Computed values

Task: estimate the DFT (PBEsol) result for Ti substituting for Nb in Nb2MoZn (P4/mmm) (1 in 16).
Answer: mean density of states in a window of roughly ±0.4 eV centred on EF 0.570 states/eV per atom